Calculated properties

Co-Zn-In compound Co6Zn5In in #10, gap: HSE06, wavelength: 365, period: 100, width: 30, height: 150 by r2SCAN, with independent particles → film n at 365 nm 2.56, film extinction coefficient at 365 nm 2.44